Simulation summary

Crystal, Symmetry, System, Functional, Remark, Electron effective mass [electron masses]
yttrium tin telluride (Y2SnTe4), Cm, 1 GPa, PBEsol, -, 0.28
CF2N2Sr2, P-3m1, -, mTASK, -, 0.65
C14H12N2O4, P-1, +1.6% (001) biaxial strain, rVV10, doubtful, 2.84
K2PbGe2Te4, C2/m, -, PBEsol, -, 0.21
C7H9NO2S, P1, 2 GPa, r²SCAN+rVV10, doubtful, 1.85
Al2PSb, Pmc21, -, PBEsol, -, 0.24
Al4SSb4Zn, R3m, -, LDA, -, 0.13
lanthanum arsenate (LaAsO4), I41/amd, cell parameters taken from LaVO4, PBEsol, -, 0.54
AgCl2F4FrSn, C2, -0.8% (001) biaxial strain, HSE06, -, 0.57
Al4AsNP2, Pmm2, -, PBEsol, doubtful, 0.21
barium hafnium zirconium oxide (Ba2Hf2ZrO8), C2/m, -, r²SCAN, -, 1.39
SrBiO3, P21/c, +1.5% biaxial strain in the (010) plane, r²SCAN, -, 0.38
C34H22S4, C2/m, 0.5 GPa, r²SCAN+D3(BJ), -, 1.76
STeTi, I212121, -, r²SCAN, -, 1.17
sulphur trioxide (SO3), P21/c, -, LDA, -, 0.77
silver cyanide (AgCN), R3m, -0.5% (11-20) biaxial strain, GLLB-SC, -, 0.76